| crystal | space group | functional | lowest zone-center optical phonon frequency (negative if imaginary) [cm^-1] |
|---|---|---|---|
| Ti3PtSi4 | P21/m | PET-MAD-S 1.6 (machine-learned potential) | 45.05 |